DFT results

Q: What does PET-MAD-S 1.6 (machine-learned potential) give for ordered NaMg0.5Hg0.5F3 [R3] (77% unlike-species pairs, R3 ordering)?
A: The formation energy is -2.8 eV/atom.

Q: What does PET-OMAD-S (machine-learned potential) give for ordered Mg0.5Hg0.5SnP2 [I-4]?
A: The shear modulus (Hill average) is 28.94 GPa, the Young's modulus (Hill average) is 74.96 GPa, the elastic constant C11 is 84.96 GPa, the elastic constant C12 is 48.76 GPa, the elastic constant C13 is 48.71 GPa and the elastic constant C33 is 87.19 GPa.

Q: What does SevenNet-l3i5 (machine-learned potential) give for Sc4NbP5 [Immm]?
A: The volume is 18 Å³/atom.

Q: What does r2SCAN give for Fe4Al3 [I4/mmm]?
A: The formation energy is -0.2 eV/atom.

Task: estimate the r2SCAN+SOC result for Li3LaAs2 [P-3m1].
Answer: volume 19 Å³/atom

Task: estimate the mBJ result for Al2PAs [Pmn21] (-2.4% uniaxial strain along [010]).
Answer: hole mass (harmonic mean over directions) 0.446 m_e

Q: What does PBEsol give for Co2Ge [Pnma] (+0.8% axial strain in the [010] direction)?
A: The density of states within about 0.4 eV of the Fermi level is 1.069 states/eV per atom, the spin polarisation near the Fermi level is -25.20 %, the largest spin moment on one atom is 0.684 μB, the energy relative to the unstrained cell is 0.428 meV/atom and the uniaxial stress, positive in tension is 1.844 GPa.

Task: estimate the PET-MAD-S 1.6 (machine-learned potential) result for Sn3Ge5Si6 [Cm].
Answer: elastic Debye temperature 341.6 K

Task: estimate the HSE06 result for ordered CdPbSb1.5P0.5 [C2] (using the Cd2Ge2Sb3P cell parameters).
Answer: theoretical band gap 0.0 eV

Task: estimate the LAK result for Sc4Ru2NiGa [R-3m].
Answer: theoretical band gap 0.0 eV

Task: estimate the PBEsol result for AuPb [P2_1/m] (using the AuSn cell parameters).
Answer: mean distance to the nearest neighbour 2.808 Å and mean distance from the Pb site to its 6 nearest neighbours 2.902 Å

Task: estimate the AM05 result for Y2Sn3 [Cmcm] (remark: doubtful: it includes the strain energy of another functional's geometry).
Answer: formation energy -0.5 eV/atom